Computed values

Within ωB97X-D3(BJ), the gas-phase adduct of Ti(NH2)2Br2 with NH3 preceding protonolysis to Ti(NH2)3Br and HBr (spin singlet) is found to have a Ti-Br distance (bond that the reaction breaks) of 2.42 Å, a Ti-Br Mayer bond order (bond that the reaction breaks) of 0.94, a H-N distance (bond that the reaction breaks) of 1.02 Å, a H-N Mayer bond order (bond that the reaction breaks) of 0.96, a Ti-N distance (bond that the reaction forms) of 2.32 Å and a Ti-N Mayer bond order (bond that the reaction forms) of 0.34.
the transition state of the gas-phase ligand exchange TiBr4 + TiCl4 → TiBr3Cl + TiBrCl3 (singlet path, step 2 of 2) was studied in ωB97X-D3(BJ), where its Ti-Br distance (bond that the reaction forms) equals 2.36 Å and its Ti-Br Mayer bond order (bond that the reaction forms) equals 1.01.